Calculated properties

We ran r²SCAN on rhombohedral Fe-Co-Ni compound FeCoNi2 [No. 166] (-1.5% biaxial strain in the (0001) plane, other dimensions held) and found that its net magnetic moment μ is 1.5 μB per atom.
We ran LDA on trigonal Mn-Co-Pt compound MnCoPt [No. 156] and found that its net magnetic moment μ is 1.6 μB per atom.
When a freestanding sheet of chromium iron bromide (CrFeBr6) (-1.6% biaxial strain in its plane) is calculated with PBEsol (remark: not the ground state), the net magnetic moment μ is 1.0 μB per atom.
When delafossite PrCuO2 (+2% uniaxial strain along [1-100]) is calculated with PBE, the net magnetic moment μ is 0.5 μB per atom.
When MnCoAs4 [P2/m] (+2% biaxial strain in the (001) plane) is calculated with PBEsol, the net magnetic moment μ is 0.1 μB per atom.
When a sheet of Fe2AsI (-0.5% uniaxial strain in its plane, at right angles to a shortest lattice vector) is calculated with rVV10, the net magnetic moment μ is 1.3 μB per atom.
When tetragonal potassium iron fluoride (KFeF3) [No. 123] is calculated with rSCAN, the net magnetic moment μ is 0.0 μB per atom.
When hexagonal vanadium tungsten molybdenum sulfide (V2WMoS8) [No. 187] (+2% uniaxial strain along [1-100], other dimensions held) is calculated with PBE+D3(BJ), the net magnetic moment μ is 0.1 μB per atom.
We ran PBEsol on Co3Ir [Pmm2] (+2% biaxial strain in the (001) plane) and found that its net magnetic moment μ is 1.3 μB per atom.
When CaCu5-type GdCo5 is calculated with LAK, the net magnetic moment μ is 2.5 μB per atom. As measured, it has a saturation moment per atom of 0.267 μB (CaCu5 type).
We ran PBEsol on tetragonal DyBi2O4Br [No. 123] and found that its net magnetic moment μ is 0.6 μB per atom.
When RhCo4 [R-3m] (+1.5% uniaxial strain along [0001]) is calculated with PBEsol, the net magnetic moment μ is 1.4 μB per atom.